First-principles data

hexagonal AlCa3Na3Sb4 in P6_3mc, hexagonal, neutral V_{Na} center, 44 atoms per supercell
functional: SOGGA
remark: doubtful
net μ_spin per cell: 0.458 μ_B
maximum local spin moment: 0.016 μ_B

monoclinic Cd2BaLi2SiGe in C2/m, monoclinic
functional: PET-OMat-S (machine-learned potential)
isotropic aggregate VS: 2.255 km/s
θD from the mean sound velocity: 261.7 K

tetragonal GaRh5Mg2B2 in P4/mbm, tetragonal, Cl_{B} center, 1 in every 8 substituted
functional: hybrid DFT (HSE06)
N(E) within ~0.4 eV of EF: 0.204 states/eV per atom

D019 Fe3Sn in P63/mmc, Cd substituting for Fe, 1 in 18
functional: optB88-vdW
N(E) within ~0.4 eV of EF: 0.740 states/eV per atom
spin polarization around the Fermi energy: -26.69 %
net μ_spin per cell: 40.78 μ_B
maximum local spin moment: 2.446 μ_B

rhombohedral potassium niobate in R-3, rhombohedral, (10-11) facet, thickness t = 9.1 Å
functional: AM05
remark: doubtful: it includes the strain energy of another functional's geometry
surface energy γ: 0.39 J m-2

tetragonal Pt6CrMn in P4/mmm, tetragonal
functional: SevenNet-l3i5 (machine-learned potential)
volume per atom: 15.2 Å³/atom

tetragonal Sn2Pt9Sc in P4/mmm, tetragonal, neutral V_{Pt} center (site 4 of 4), 24 atoms per supercell
functional: r2SCAN+SOC
N(E) within ~0.4 eV of EF: 0.424 states/eV per atom

rhombohedral potassium hexafluoroiridate(V) in R-3m, rhombohedral, (11-20) facet, thickness t = 7.6 Å
functional: r2SCAN+rVV10
electron affinity (EA): 6.88 eV

monoclinic CuCo6 in C2/m, monoclinic
functional: DFT-PBEsol
B0: 229 GPa

tetragonal CuMoZr2 in P4/mmm, tetragonal, (110) facet, thickness t = 9.4 Å
functional: DFT (r2SCAN)
surface energy γ: 1.94 J m-2

rhombohedral Cr2SrKRbO8 in R3m, rhombohedral
functional: SOGGA
volume per atom: 15.2 Å³/atom

orthorhombic CuHf3C in Cmcm, orthorhombic, (110) facet, thickness t = 6.3 Å
functional: hybrid DFT (HSE06)
N(E) within ~0.2 eV of EF: 0.479 states/eV per atom

trigonal Ta2Hf2S5Se3 in P3m1, trigonal, neutral S_{Se} center (site 2 of 3), 36 atoms per supercell
functional: GAM
N(E) within ~0.4 eV of EF: 0.343 states/eV per atom

hexagonal scandium arsenide in P6_3/mmc, hexagonal, Sn_{Sc} center, 1 in every 16 substituted
functional: DFT (r2SCAN)
lattice constant a: 3.886 Å
unit-cell edge length c: 12.93 Å
average distance from the impurity site to the 6 nearest atoms: 2.823 Å
relative change in mean atomic volume: 0.992 %

tetragonal Sn3AlCa4 in I4/mcm, tetragonal, (101) facet, thickness t = 5.3 Å
functional: DFT (LDA)
E_vac − EF: 3.04 eV

tetragonal AlNaSe2 in I-42d, tetragonal, (110) facet, thickness t = 11.7 Å
functional: rev-vdW-DF2
IP: 5.70 eV